[r²SCAN with HSE06 band edges] c-BP, rhodium substitutional on boron (remark: less sure for a partly filled d or f shell): transition level above valence band (+2/+1) = 0.34 eV, transition level below conduction band (+2/+1) = 1.62 eV
[hybrid DFT (HSE06)] Si2CN4 [Aea2, no. 41], palladium substitutional on silicon (remark: less sure for a partly filled d or f shell; the carriers may be the host's own; a charge may not be stable; the host's gap may be too narrow): transition level above valence band (-2/-3) = 4.59 eV, transition level below conduction band (-2/-3) = 1.19 eV
[hybrid DFT (HSE06)] Si, pair made of substitutional boron and a silicon self-interstitial, net spin 1 μB at charge 0 and 0 μB at charge -1 (remark: one charge is never the lowest (negative U)): transition level above valence band (0/-1) = 0.79 eV, transition level below conduction band (0/-1) = 0.35 eV
[DD-r²SCAN] GaN, pair made of an iron substitutional on gallium and a gallium-site vacancy, in its lowest form at each charge (remark: the spin is unsure; not checked against measurements): transition level above valence band (+1/0) = 0.99 eV, pressure coefficient of the transition level's height above the valence band (+1/0) = -19 meV/GPa, pressure coefficient of the transition level's depth below the conduction band (+1/0) = 56 meV/GPa
[HSE06 + a hydrogenic model with r²SCAN's band mass] ordered Mg0.25Zn0.75Se [P-43m, no. 215], silver at an interstitial site, an ordered alloy (remark: a lower state may be missing; less sure for a partly filled d or f shell; the host's gap may be too narrow; this method missed its lab check): transition level above valence band (+1/0) = 2.61 eV, transition level below conduction band (+1/0) = 0.03 eV
[HSE06 + a hydrogenic model with r²SCAN's band mass] rhombohedral Bi2Te3 [R-3m, no. 166], nitrogen substitutional on tellurium, on the 6c site with 3 Bi + 2 Te neighbours at a mean 3.36 Å (remark: spin-orbit coupling matters here, and is left out; this method missed its lab check): transition level above valence band (0/-1) = 0.00 eV, transition level below conduction band (0/-1) = 0.86 eV
[hybrid DFT (HSE06)] zircon (ZrSiO4), tungsten substitutional on zirconium (remark: spin-orbit coupling matters here, and is left out; less sure for a partly filled d or f shell; the host's gap may be too narrow): transition level above valence band (+2/+1) = 2.54 eV, transition level below conduction band (+2/+1) = 3.92 eV, transition level above valence band (+1/0) = 3.97 eV, transition level below conduction band (+1/0) = 2.49 eV
[DD-r²SCAN] anatase TiO2 [I41/amd], Zn on Ti's site, net spin 2 μB at charge +2 and 1 μB at charge +1 (remark: the same atoms are lower as another defect; the host itself traps this carrier about as well): transition level above valence band (+2/+1) = 0.79 eV, transition level below conduction band (+2/+1) = 3.18 eV
[r²SCAN+rVV10+SOC] free-standing 2H-MoTe2 monolayer with an adsorbed Ge atom (remark: such values missed their lab check): transition level above valence band (+2/+1) = -0.06 eV, transition level below conduction band (+2/+1) = 1.10 eV, transition level relative to the vacuum level (+2/+1) = -5.01 eV, transition level above valence band (+1/0) = 0.30 eV, transition level below conduction band (+1/0) = 0.74 eV, transition level relative to the vacuum level (+1/0) = -4.64 eV
[G0W0@r²SCAN + r²SCAN relaxation energies] ordered Ga0.125Al0.875N [Cm, no. 8], vanadium substitutional on aluminum, an ordered alloy, on the 4b site with 4 N neighbours at a mean 1.89 Å (remark: less sure for a partly filled d or f shell; the host's gap may be too narrow; not converged with the cell's size; not checked against measurements): transition level above valence band (+2/+1) = 1.84 eV
[hybrid DFT (HSE06)] α-Al2O3 [R-3c, no. 167], pair made of a gallium substitutional on aluminum and an oxygen-site vacancy, net spin 0 μB at charge +2 and 1 μB at charge +1, in a metastable form at charge +1 (remark: one charge is never the lowest (negative U)): transition level above valence band (+2/+1) = 3.48 eV, transition level below conduction band (+2/+1) = 4.64 eV
[DD-r²SCAN] alpha-quartz SiO2 [P3221, no. 154], pair made of a magnesium substitutional on silicon and an oxygen-site vacancy, net spin 1 μB at charge +1 and 0 μB at charge 0: transition level above valence band (+1/0) = 3.15 eV, transition level below conduction band (+1/0) = 7.43 eV
[DFT (r2SCAN)] β-Ga2O3 [C2/m, no. 12], pair made of a lithium substitutional on gallium and hydrogen at an interstitial site, on the Ga site with 4 O neighbours at a mean 1.84 Å, net spin 1 μB at charge 0 and 0 μB at charge -1 (remark: this method missed its lab check): transition level above valence band (0/-1) = 0.60 eV, transition level below conduction band (0/-1) = 2.43 eV
[hybrid DFT (HSE06)] zinc-blende GaP [F-43m], Hf on Ga's site, in its lowest form at each charge (remark: not checked against measurements): transition level above valence band (0/-1) = 2.11 eV, pressure coefficient of the transition level's height above the valence band (0/-1) = -6 meV/GPa, pressure coefficient of the transition level's depth below the conduction band (0/-1) = -14 meV/GPa
[PBEsol on r²SCAN geometries] added Rh atom in a-GeSe, mean over cells' lowest sites (remark: not checked against measurements; a learned potential made the glass; charge or spin leaves the guest in some cells; an electronic state is unsure): transition level above valence band (+1/-1) = 0.42 eV
[DD-r²SCAN] HfZrO4 [Pc], Sr on Hf's site next to Y on Hf's site, an ordered alloy, in its lowest form at each charge (remark: the pair may not be bound; its two charges lie on unlike sites or axes; not checked against measurements): transition level above valence band (-1/-3) = 1.77 eV, pressure coefficient of the transition level's height above the valence band (-1/-3) = 11 meV/GPa, pressure coefficient of the transition level's depth below the conduction band (-1/-3) = 2 meV/GPa